Computed values

With GGA-PBEsol, we obtain for the point defect P_O in rhombohedral CoB2SnO6 in R-3, no. 148 (1 of 18 replaced) a theoretical gap between filled and empty levels of 0.069 eV.
With HSE, we obtain for the (110) surface of Sr4ZnIn3 in P4/mmm (5.6 Å film) (remark: doubtful: it includes the strain energy of another functional's geometry) a surface energy of 0.49 J/m².
Calculations on the (001) surface of Fe5C2 in C2/c (12.2 Å film) with HSE yield a density of states within about 0.2 eV of the Fermi level of 0.243 states/eV per atom, a spin polarisation near the Fermi level of -29.71 % and a largest spin moment on one atom of 3.016 μB.
With r²SCAN, we obtain for Zn substituting for Pd (4-fold site) in La2FePd3As4 in C222 (1 in 9) (remark: not the ground state) a density of states within about 0.4 eV of the Fermi level of 0.491 states/eV per atom, a spin polarisation near the Fermi level of -32.34 % and a largest spin moment on one atom of 2.765 μB.